crystal & space group & system & functional & remark & result \\
\hline
Ni1 Pd2 Sc3 & P-3m1 & - & r2SCAN meta-GGA & - & formation energy -0.77 eV atom⁻¹ \\
Hf5 In2 Nb1 & C2/m & Mg_In center, 1 in 8 & r2SCAN+rVV10+SOC & - & average DOS within approximately ±0.4 eV of the Fermi level 0.827 states/eV per atom \\
LaZr2Ga2 & I4/mmm & - & r2SCAN meta-GGA & - & average DOS within approximately ±0.2 eV of the Fermi level 1.187 states/eV per atom \\
Ge1 S1 Sn1 Te1 & Pm & neutral Va_Ge center, 32-atom cell, from the pure elements & DFT (PBEsol) & - & E_f -0.55 eV \\
Fe2 Ru2 V3(0001) surface & R-3m & 17.7 Å film & r2SCAN meta-GGA & doubtful & work function Φ 4.17 eV \\
B2 Co1 N2 Ni1 Y2 & P-4m2 & Mn_Co center, 1 in 4 & HSE06 hybrid DFT & doubtful: a missing or small moment may come from starting with too little spin, or none & substitutional energy 1.63 eV \\
Hf1 Mo1 Pd1 Ti1 & P4mm & neutral Hf_Pd center, 32-atom cell, from the pure elements & PET-OMat-S (machine-learned potential) & - & E_f 2.19 eV \\
O8 Ti1 Zr3 & P-43m & Nb_Ti center, 1 in 4 & DFT (PBEsol) & - & total spin moment per cell 1 Bohr magnetons; max. atomic spin moment m_s 0.205 Bohr magnetons \\
In3 Te4 & R-3m & S_Te center (3-fold site), 1 in 16 & OFR2 & doubtful: it includes the strain energy of another functional's geometry & substitutional energy -0.38 eV \\
Ti2CSi MAX phase & - & neutral C_i center, 32-atom cell & HSE06 hybrid DFT & - & average DOS within approximately ±0.4 eV of the Fermi level 0.276 states/eV per atom \\
Cd3 Mg1 Y2 Zn1 & Cm & - & DFT (PBEsol) & - & average DOS within approximately ±0.4 eV of the Fermi level 0.615 states/eV per atom; Hill shear modulus 27.63 GPa; Hill-averaged Young's modulus 72.49 GPa; frequency of the highest optical mode at Γ in the computed cell 271.6 cm-1; mixing enthalpy with respect to C2/m MgY2Zn4 and C2/m MgY2Cd4 4.475 meV per atom; Poisson's ratio from the Hill-averaged bulk and shear moduli 0.312 \\
Li1 Na1 O2 Zn1 & C2/m & Co_Li center, 1 in 6 & DFT (PBEsol) & - & total spin moment per cell 2.074 Bohr magnetons; max. atomic spin moment m_s 1.848 Bohr magnetons \\
In4B4P2Sb3As3 & Fmm2 & - & PET-OMAD-S (machine-learned potential) & - & atomic volume 21.4 Å3/atom \\
Al4 Ba1 O8 Sr1 & Imm2 & - & HSE06 hybrid DFT & doubtful: it includes the strain energy of another functional's geometry & formation energy -3.22 eV atom⁻¹ \\
Ag2SnTe3 & Fdd2 & - & PET-OMat-S (machine-learned potential) & without LO-TO splitting & ω_max(Γ) 177 cm-1 \\
Hf3 S7 Se1 Ti1 & Cm & neutral Va_S center (site 3 of 7), 36-atom cell & rVV10 & - & total spin moment per cell 1.984 Bohr magnetons; max. atomic spin moment m_s 0.407 Bohr magnetons \\